Calculated properties

With r2SCAN+rVV10, we obtain for acetone adsorbed on bare Rh(111) (undissociated, 1.01 molecules/nm²) a shortest interfacial O-Rh bond, adsorbate O to substrate Rh of 2.14 angstrom, a shortest interfacial C-Rh bond, adsorbate C to substrate Rh of 2.09 angstrom, a largest change in carbon-oxygen bond length on adsorption of 0.180 angstrom and a largest change in carbon-hydrogen bond length on adsorption of 0.013 angstrom.